Compound & Space group & Case & Theory & Atomic volume [Å³ per atom] \\
\hline
BaAuP & P$\bar{6}$m2, no. 187 & +0.5% [0001] uniaxial strain & DFT (LDA) & 24.5 \\
Pb$_4$SnSe$_2$Te$_3$ & R3m, no. 160 & P = 2 GPa & GFN1-xTB (tight binding) & 26.9 \\
Fe$_5$Sn$_2$Ge & I4/mmm, no. 139 & - & DFT (PBEsol) & 12.9 \\
ordered GaCl$_{0.5}$Br$_{2.5}$ & Pm, no. 6 & - & HSE06+D3 & 37.3 \\